rev-vdW-DF2 run on α-cristobalite SiO2(101) with 4.9 single silanols per nm², band of the bend of OH bonded to Si (mixed with the symmetric Si-O stretch of OH bonded to Si; the 6th highest in wavenumber of 6 such; one mode per cell) at the reacting site before the step Si-O-H* + HfCl4 → Si-O-HfCl3* + HCl (earlier: SiCl4 binds at O-H and loses Cl as HCl, then H2O replaces the grafted group's Cl with OH, releasing HCl (three times)), 1.6 nm² cell (remark: such values missed their lab check in r2SCAN+rVV10) finished: ν̃_harm = 783 cm⁻¹